Simulation summary

At the r²SCAN level, a substitutional Ni impurity at the Rh site (Ni(Rh)) (4-fold site) in AlB₂Mg₂Rh₅ in P4/mbm, no. 127 (10% Ni) shows a cell parameter a of 9.248 Å, a c of 2.911 Å, an average distance from the dopant site to its 4 nearest neighbors of 2.115 Å and a change in cell volume per atom of -1.497 %. According to HSEsol, a (100)-oriented surface of Al₅As₆In in C2, no. 5 (18.3 Å film) (remark: doubtful: it includes the strain energy of another functional's geometry) has a surface energy σ of 0.88 J/m². According to HSE06, a (101̄0)-oriented surface of GaRu₃Ti₂ in P3̄m1, no. 164 (11.1 Å film) has a computed VBM–CBM gap of 0.00 eV. At the PET-OMat-S (machine-learned potential) level, AgAl₄Cu₃Pt₂Rh₂Ti₄ in I4̄2m, no. 121 shows a G_Hill of 38.98 GPa, a VRH Young's modulus of 108.0 GPa, a highest Γ-point phonon frequency of the simulation cell of 329.1 1/cm, a formation energy referenced to the P4̄m2 phases of Ti₂RhPtCu₂Al₂ and Ti₂RhPtAg₂Al₂ of 5.129 meV/atom and a Hill-averaged Poisson ratio of 0.385. According to optB88-vdW, thiospinel FeRh₂S₄ has an E_form of -0.64 eV atom⁻¹. At the PET-OMat-S (machine-learned potential) level, V4Cr2Mn3 in P-3m1 shows a mean atomic volume of 11.9 Å³ per atom. At the LAK level, ScTiSnN in P63mc shows an electronic DOS in a window of about ±0.4 eV centered on the Fermi energy of 0.462 states/eV per atom. At the r²SCAN level, NbTi in P4/nmm, no. 129 shows a cell parameter a of 3.285 Å, a c of 6.513 Å, a calculated density of 6.652 g/cm^3, a ⟨dNN⟩ of 2.813 Å and a min. internuclear distance of 2.802 Å.